PBEsol predicts that LuScC3N6 [R3] has an atomic volume of 14.2 Å3/atom.
PBEsol predicts that Cs2H4AsPO8 [C2] has an atomic volume of 15.0 Å3/atom.